Simulation summary

Q: What does HSE06 give for LaAlF6 (space group #225) (+1% uniaxial strain parallel to [110])?
A: The average volume per atom is 17.8 Å³ per atom.

Task: estimate the LAK result for Rb2TiWN4 (space group I-4).
Answer: calculated minimum direct energy gap 2.335 eV